formula & space group & system & functional & remark & result \\
\hline
Al(N(CH3)2)2F adsorbed on Al-terminated γ-TiAl(110) & - & - & detailed balance with unit sticking on RPBE//rev-vdW-DF2 & the same calculation in rev-vdW-DF2 missed its lab check on binding energies & log10 of the thermal desorption rate constant k_des in s⁻¹ at 200 °C 3.9; log10 of the thermal desorption rate constant k_des in s⁻¹ at 300 °C 6.7; log10 of the thermal desorption rate constant k_des in s⁻¹ at 400 °C 8.6 \\
Mg-doped m-HfO2 (P21/c), 3.12 cat% Mg, with 1.56% compensating O vacancies & - & clamped to the polar phase's (001) plane at +2% biaxial strain, in its own lowest orientation, one quasi-random Hf31MgO63 cell & r2SCAN+rVV10 & - & average effective coordination number of Mg 5.8; mean bond length at Mg sites 2.115 Å; average effective coordination number of Hf 6.6; mean bond length at Hf sites 2.121 Å; average effective coordination number of O 3.4; mean bond length at O sites 2.123 Å \\
clean Mo(110) surface after uptake of 14.3 N atoms/nm² & - & reaction N(g) → N(surface), 0.84 nm² cell & RPBE//r2SCAN+rVV10 & r2SCAN+rVV10 missed its lab check; a rebuilt layer, which a real surface needn't reach & mean energy change of the reaction on going from zero to this coverage -5.93 eV \\
model 4 of a 4H-SiC slab with SiO2-covered polar surfaces & - & Si atom (bonded to 4 O at 1.59 to 1.63 Å; 5.5 Å into the amorphous SiO2 from the interface at the Si face (0001) of 4H-SiC) in a stack & r2SCAN ΔSCF on HSE06 geometries & atoms' shifts narrowly missed their lab check; one small model of the interface; the frozen core made Si's shifts 12% too large in test molecules; includes this model's interface dipole & silicon 2p binding energy minus its average over the interior of the 4H-SiC 2.84 eV \\
NaCl-type AlN with 12.5% Mg and 4.17% Mo substitution on the cation sublattice & - & stress-free, one quasi-random Al40Mg6Mo2N48 cell & r2SCAN & the same calculation in HSE06 missed its lab check & calculated E_gap (counting any defect levels) 0.9 eV \\
Ru(0001) surface with a 1/4 ML p(2×2) oxygen adlayer in hcp hollow sites & - & reacted AsH3 (split into As (on Ru) and 3 × H (on Ru)), coverage 0.99 per nm² & r2SCAN on r2SCAN+rVV10 geometries & other products may be lower & Φ_(surface+adsorbate) 5.23 eV \\
reaction Ir(MeCp)(chd)* + O* → Ir(cyclo[C(CH2)CHCHCHCH])(chd)* + OH* on Ir(111) precovered with 7.4 O per nm² & - & 1.61 nm² cell, chd: 1,3-cyclohexadiene & harmonic transition-state theory on optB88-vdW//rev-vdW-DF2 & the same calculation in rev-vdW-DF2 missed its lab check on clean surfaces' barriers; an adsorbed state may be short-lived; may be too fast, as any rise to the separated fragments isn't counted & log10 of the forward rate constant in s⁻¹ at 200 °C, per site at unit coverages 3.4; log10 of the forward rate constant in s⁻¹ at 300 °C, per site at unit coverages 5.2; log10 of the forward rate constant in s⁻¹ at 400 °C, per site at unit coverages 6.4 \\
Ge(100)-(2×1), with one H on each dimer atom & - & reaction Ge-H* + GeH4 → Ge-GeH3* + H2, 1.28 nm² cell & rev-vdW-DF2//r2SCAN+rVV10 & r2SCAN+rVV10 missed its lab check on barriers; other bonds change too & activation barrier relative to the adsorbed state 1.56 eV; apparent activation energy relative to the separated reactants 1.37 eV \\
a-InGaZnO4 obtained at a quenching rate of 270 K ps⁻¹ & - & In atom (with a share of the trapped electrons; neighbours O at 2.07, 2.09 and 2.21 Å; nearest metal Zn at 2.63 Å; 1.83 Å from the defect) at an O vacancy holding one H (charge -1; as H on metal; the missing O was bonded to 2 In, 1 Ga and 1 Zn; nearest metals Zn at 1.8 Å, In at 1.8 Å, Ga at 1.9 Å, In at 2.7 Å and Ga at 3.3 Å) & LAK on r2SCAN geometries & such values missed their lab check, which had only other elements; a learned potential made the glass; it may ionize in a larger cell; metals trap two of the electrons, and in HSE06 such forms are almost never as stable as charge +1; includes a lasting rearrangement of the glass & ¹¹⁵In NMR quadrupolar coupling parameter C_Q -361 MHz; EFG asymmetry parameter η 0.56 \\
2H-WS2:P (P63/mmc, [P] = 7.7×10²⁰ cm⁻³, 2.08% of S sites) & - & bulk layered crystal, periodic array of neutral dopants, at the undoped r2SCAN+rVV10 lattice, no spin-orbit coupling & r2SCAN on r2SCAN+rVV10 geometries & not checked against measurements & depth of the Fermi level below the VBM (pristine host, same hole density, compensating jellium) 0.423 eV \\
gas-phase dipolar dissociation e⁻ + CF3CH2CH3 → CF3CH2⁻ + CH3⁺ + e⁻ & - & parent molecule: 1,1,1-trifluoropropane & PBE0-D3(BJ)//ωB97X-D3(BJ) & not checked against measurements & E_th (thermochemical, 0 K) 12.55 eV \\
the gas-phase reaction cyclo[C(CH3)(SiCl3)CHCHCHCH] → MeCp + SiCl3 & - & - & PBE0-D3(BJ) & not checked against measurements & molar reaction enthalpy at 298 K 280.2 kJ mol⁻¹; reaction entropy at 298 K and 1 bar 205 J/(mol K) \\
amorphous oxide with a metal composition of In:Ga:Zn = 3:1:1 & - & Zn atom (bonded to 4 O; 3.97 Å from the defect) at interstitial H (charge -1; as H on metal; nearest metals In at 1.9 Å, In at 2.0 Å, In at 2.7 Å, Zn at 2.9 Å and In at 3.2 Å) & HSE06 on r2SCAN geometries & such values missed their lab check; a learned potential made the glass; usually not the lowest form at this charge; includes a lasting rearrangement of the glass & ⁶⁷Zn NMR quadrupolar coupling parameter C_Q 18.5 MHz \\
amorphous Si3N4 with surface densities of 4.3 NH2 and 4.3 NH per nm² & - & tetrakis(ethylmethylamido)hafnium adsorbed on a full inhibitor layer of butanal (bound by butanal → C4H8O*; 0.9 per nm²), 1.16 nm² cell, gas at 10 Pa & transition-state theory on r2SCAN+rVV10 & not checked against measurements; crowded by its periodic images; one patch of a glass that a learned potential made; the slab has a lower form; with estimated vibrations & log10 of the equilibrium fractional coverage by the intact molecule at 250 °C, ignoring reactions -4.9 \\
clean TiN(100) & - & reaction MoF6 → MoF6* (between the inhibitors) at a full inhibitor layer of butanal (bound by butanal → C4H7O* + ½ H2; 5.6 per nm²), less one molecule per cell,, 1.78 nm² cell & r2SCAN+rVV10 & not checked against measurements & reaction energy with the products still adsorbed, referenced to the separated reactants -3.92 eV \\
isolated neutral O–Tc diatomic system & - & lowest electronic state found, classical scattering by the repulsive part of the potential, by centre-of-mass energy & scalar-relativistic LDA & not checked against measurements & MTCS at 100 eV 2.41 Å²; MTCS at 300 eV 1.54 Å²; MTCS at 1000 eV 0.798 Å²; MTCS at 3000 eV 0.362 Å² \\
Si-N bond scission by aqueous H3PO4 in Si(NHSiH3)2(NH2)-NH2 (a model cluster for Si3N4) & - & 3 further explicit waters, etchant at 1 mol/L, associative path & ωB97M-V/C-PCM//B3LYP-D4 & this method missed its lab check & ΔG_RC relative to isolated reactants (T = 25 °C) 5.8 kJ mol⁻¹; ΔG‡(TS1) vs. separated reactants (Si–O formation + H transfer, 25 °C) 25.4 kJ mol⁻¹; ΔG of the adduct intermediate with respect to the separate reactants at 25 °C -36.5 kJ mol⁻¹; ΔG_TS2 relative to the free reactants (Si-N breaking, T = 25 °C) -28.5 kJ mol⁻¹; relative free energy of the product complex (PC) at 25 °C, with the sum of the isolated reactants set to zero -104.9 kJ mol⁻¹ \\
α-quartz SiO2 & P3221 & N on O's site, net spin 1 μB at charge 0 and 0 μB at charge -1 & HSE06 & such values missed their lab check & relaxation energy in charge state 0, from the equilibrium geometry of charge state -1 1.30 eV; Huang–Rhys factor on the q = 0 potential energy surface, starting from the q = -1 structure 21; energy of the effective phonon mode at charge 0, 1D configuration coordinate for the 0/-1 transition 52 meV; relaxation energy in charge state -1, from the equilibrium geometry of charge state 0 1.35 eV; Huang–Rhys factor on the q = -1 potential energy surface, starting from the q = 0 structure 21; energy of the effective phonon mode at charge -1, 1D configuration coordinate for the 0/-1 transition 57 meV \\
gaseous MoCl3(NCMe)⁺ & - & triplet, cation of: (acetonitrile)trichloromolybdenum & PBE0-D3(BJ)//ωB97X-D3(BJ) & the singlet is spin-contaminated, so the true gap is probably about twice this & E_el(S = 0) − E_el(S = 1) 0.33 eV \\
ZrN (zirconium mononitride) & #225 & vacancy-mediated migration of Al, on N's site, paired with a vacancy of N, rich limits set by the pure elements or spontaneous vacancies, ignoring other compounds & r2SCAN & this method missed its lab check; diffusion in real samples may be far faster & diffusion activation energy at the equilibrium vacancy concentration under Zr-rich conditions 2.32 eV; diffusion activation energy at the equilibrium vacancy concentration under N-rich conditions 4.54 eV \\
Pd2Ga & #62 & r2SCAN structure, axes b < a < c & PBEsol + Boltzmann transport with a constant mean free path & the same calculation in r2SCAN missed its lab check & apparent charge-carrier density from the modulus of the mean Hall constant at 295 K 8.90 ×10²² cm⁻³; Hall mobility at 295 K divided by the mean free path in nm 0.532 cm2/V·s \\
gas-phase dissociation Si(CH2Ph)Cl3⁺ → Si(CH2Ph)Cl2⁺ (rearranged) + Cl & - & - & ωB97M-V//ωB97X-D3(BJ) & not checked against measurements & energy change on dissociation at 0 K 2.88 eV \\
gas-phase formation of Mo(CH3O)Cl4 and HCl from MoCl5 and CH3OH by protonolysis & - & - & transition-state theory with Eckart tunneling on CCSD(T)//ωB97X-D3(BJ) & the same calculation in ωB97M-V missed its lab check on rates; its basis overbinds saddles with such heavy atoms, so the barrier is probably too low & base-10 logarithm of the limiting high-pressure rate constant k_∞ in cm³ molecule⁻¹ s⁻¹ at 100 °C -15.2; base-10 logarithm of the limiting high-pressure rate constant k_∞ in cm³ molecule⁻¹ s⁻¹ at 200 °C -15.0; base-10 logarithm of the limiting high-pressure rate constant k_∞ in cm³ molecule⁻¹ s⁻¹ at 300 °C -14.9; base-10 logarithm of the limiting high-pressure rate constant k_∞ in cm³ molecule⁻¹ s⁻¹ at 400 °C -14.7 \\
reaction Ni(Me-amd)2* → Ni(Me-amd)* + Me-amd* on Ni/Si-terminated NiSi(111) & - & Me-amd: N,N'-dimethylacetamidinate & harmonic transition-state theory on r2SCAN+rVV10//rev-vdW-DF2 & the same calculation in rev-vdW-DF2 missed its lab check on barriers & log10 of the rate constant of the forward reaction in s⁻¹ at 200 °C 10.3; log10 of the rate constant of the forward reaction in s⁻¹ at 300 °C 10.7; log10 of the rate constant of the forward reaction in s⁻¹ at 400 °C 11.0; log₁₀(k_−1/s⁻¹), reverse step, per site with θ = 1 for each reacting adsorbate, T = 300 °C -1.3; log10 of the reactive sticking coefficient at 300 °C 0.0 \\
monoclinic zirconium oxide & - & H in an interstitial position next to H in an interstitial position (H_i–H_i), charge +1, spin 1/2, about C1 symmetry, nucleus: Zr with 7 O at 2.04 to 2.32 Å, 4.0 Å from the atom with the most spin & HSE06 & not checked against measurements; this charge is never the stable one & quadrupolar coupling constant of ⁹¹Zr -28.2 MHz; EFG asymmetry parameter η 0.56 \\
gaseous Hdmamp & - & name: 1-dimethylamino-2-methyl-2-propanol & ωB97M-V without VV10//ωB97X-D3(BJ) & - & permanent dipole moment (PDM) 2.32 D; static electronic polarizability (α_xx + α_yy + α_zz)/3 13.7 Å^3 \\
P_Ir at the Σ3 (111)[1-10] STGB in CsCl-type IrAl & - & substituting on the most open Ir site, one solute atom per 0.62 nm² & r2SCAN & not checked against measurements & solute binding energy relative to a substitutional site in bulk IrAl, negative if bound -2.02 eV \\
the aqueous cleavage of the Si-H bond of SiH2(GeH3)-H (a cluster model of SiGe) by F⁻ & - & 3 further explicit waters, etchant at 1 mol/L, associative path & ωB97M-V/C-PCM//B3LYP-D4 & this method missed its lab check; the change with temperature is unreliable & log10 of the Eyring rate constant per bond (s⁻¹) at 80 °C and 1 M etchant -5.2 \\
cassiterite (stannic oxide) & - & Al in an interstitial position (Al_i) & r2SCAN & - & d_NN(Al–O) at q = +3 1.80 Å \\
initially bare Al(100), after adsorbing 18.9 Cl per nm² & - & removal of one surface atom as AlCl2(g), 1.27 nm² cell & RPBE//r2SCAN+rVV10 & not checked against measurements; a rebuilt layer, which a real surface needn't reach; an upper bound & ΔE_rem (minimum over sites found, any ligands supplied by the surface) 0.25 eV \\
second transition structure along the aqueous reaction pathway for F⁻-mediated Si–O scission in SiO2 modeled as a Si(OH)3-OSiH3 cluster & - & no further explicit waters, etchant at 1 mol/L, associative path; at this point: Si-O breaks & ωB97M-V/SMD//B3LYP-D4 & - & Wiberg bond index (WBI) for the Si-O bond to the departing group 0.13; net atomic charge of the silicon centre from intrinsic atomic orbitals 1.98 e; IAO partial charge of the leaving oxygen atom -1.13 e \\
HNMe2 adsorbed on W(110), with half a layer of O in threefold hollows (2×1) & - & coverage 0.88 per nm², intact & r2SCAN+rVV10 & - & E_def,surf 0.32 eV; adsorbate deformation energy 0.05 eV; E_int between the deformed adsorbate and surface -1.76 eV; change in nonlocal dispersion energy on adsorption -0.40 eV \\